Computed values

O vacancy plus added SH near the interface between amorphous SiO₂ and the amorphous InGaZnO₄ beneath it, 1.3 Å into the amorphous InGaZnO4 from interface 1 by HISS (remark: one site in one model; the passivant doesn't stay bonded at the defect; includes a wider rearrangement of the stack; not checked against measurements) → free-radical SH binding energy (positive for binding), total charge +1 unchanged 3.99 eV, BE w.r.t. free SH radical (E_F at amorphous InGaZnO₄ CB minimum, positive = bound) 3.11 eV
As dangling bond (backed by one Al, one Ga and one In) with added SH near the interface of Al2O3 on As-terminated In0.5Ga0.5As(001), 1.1 Å into the In0.5Ga0.5As from interface 1, the upper As-terminated (001) face of In0.5Ga0.5As against Al2O3 by HISS (remark: one site in one model; the site was built around H, so may be tight; a lower structure may be missing; the passivant doesn't stay bonded at the defect; the defect moves or rebonds away from this site; not checked against measurements) → free-radical SH binding energy (positive for binding), total charge 0 unchanged 2.33 eV, binding energy (positive if bound) relative to a free SH radical, Fermi level at the VBM of In₀.₅Ga₀.₅As 1.66 eV, binding energy of SH relative to the free radical (positive = bound), Fermi energy at the In₀.₅Ga₀.₅As gap centre 2.08 eV, SH dissociation energy to the free SH radical, Fermi level at the conduction-band edge of In₀.₅Ga₀.₅As 2.27 eV
SiO₂/Si₀.₇₅Ge₀.₂₅(110) strained to Si, Si dangling bond (backed by three Si, a centre of the Pb family) with added SH near the interface, 0.8 Å into the Si0.75Ge0.25 from interface 2 by HSE06 (remark: one site in one model; the site was built around H, so may be tight; a lower structure may be missing; not checked against measurements) → free-radical SH binding energy (positive for binding), total charge 0 unchanged 1.74 eV, binding energy (positive if bound) relative to a free SH radical, Fermi level at the VBM of Si₀.₇₅Ge₀.₂₅ 1.74 eV, binding energy of SH relative to the free radical (positive = bound), Fermi energy at the Si₀.₇₅Ge₀.₂₅ gap centre 1.74 eV, SH dissociation energy to the free SH radical, Fermi level at the conduction-band edge of Si₀.₇₅Ge₀.₂₅ 1.70 eV
a Ga dangling bond (backed by three N) with added SH near the interface of SiO2 on the polar faces of Al0.25Ga0.75N, 0.6 Å into the Al0.25Ga0.75N from interface 1, the metal face, (0001), of Al0.25Ga0.75N against SiO2 by r2SCAN (remark: one site in one model; the site was built around H, so may be tight; a lower structure may be missing; the passivant also bonds to other atoms; the passivant doesn't stay bonded at the defect; the defect moves or rebonds away from this site; not checked against measurements) → binding energy (positive if bound) relative to a free SH radical, Fermi level at the VBM of Al₀.₂₅Ga₀.₇₅N 1.52 eV